First-principles data

| compound | space group | functional | result |
|---|---|---|---|
| YbB₂H₈ | P4₂/m, tetragonal | r2SCAN shifted to the HSE06 gap with spin–orbit coupling | n∞ 1.83; high-frequency dielectric constant ε∞ 3.33; refractive index at a wavelength of 589 nm 1.92; birefringence in the long-wavelength limit 0.041; optical anisotropy Δn (589 nm) 0.056; Abbe number (νd) 8.5 |
| NbPdNiTe₃ | P2₁/m, monoclinic | r2SCAN+rVV10 | average QTAIM charge of Ni -0.05 e; average QTAIM charge of Pd -0.39 e; average QTAIM charge of Nb 1.31 e; average QTAIM charge of Te -0.29 e |